DFT results

AgSi2BO6 (C2/c) / r²SCAN / static dielectric constant ε_0 6.4
Cs2GeP4O13 (P-1) / r²SCAN / static dielectric constant ε_0 6.1
CsFeS₂ (No. 71) / r2SCAN+rVV10 and HSE06 / static dielectric constant ε_0 7.6
ordered Ge₀.₃₁₂₅Si₀.₆₈₇₅ (No. 1) / r²SCAN / static dielectric constant ε_0 12.6
Ge(BF₄)₂ (No. 5) / r2SCAN and r2SCAN+rVV10 / static dielectric constant ε_0 11.7
La2(SeO3)3 (Pnma) / r²SCAN / static dielectric constant ε_0 11.7
SrFeOS (No. 11) / r2SCAN and HSE06 / static dielectric constant ε_0 17.4
CaBi2TiO6 (R3) / r²SCAN / static dielectric constant ε_0 35.0
AmI₂ (americium(II) iodide) (No. 14) / r2SCAN+rVV10 and HSE06 / static dielectric constant ε_0 8.5
I-copper tungsten sulfide / r2SCAN and r2SCAN+rVV10 / static dielectric constant ε_0 6.7
CdBeSe₂ (No. 31) / r²SCAN / static dielectric constant ε_0 9.4
PbTe2 (Pa-3) / r2SCAN and r2SCAN+rVV10 / static dielectric constant ε_0 25.6